Calculated properties

* diamond cubic Si, Au substitutional adjacent to an In substitutional (Au(Si)–In(Si)), charge +1, spin 1/2, about Cs symmetry: r2SCAN on HSE06 geometries total net spin on gold atoms 0.13 electrons, total net spin on indium atoms 0.01 electrons, total net spin on silicon atoms 0.86 electrons
* V_O near the interface of orthorhombic Hf₀.₅Zr₀.₅O₂ with its (100) face on amorphous Al₂O₃, 2.1 Å into the orthorhombic Hf0.5Zr0.5O2 from interface 1, at a site bonded to 2 Hf + 1 Zr: r2SCAN (remark: one site in one model; one charge is only metastable; the same calculation in HSE06 missed its lab check) (0/-1) charge transition level above the VBM of orthorhombic Hf₀.₅Zr₀.₅O₂ 4.66 eV, (0/-2) charge transition level above the VBM of orthorhombic Hf₀.₅Zr₀.₅O₂ 4.51 eV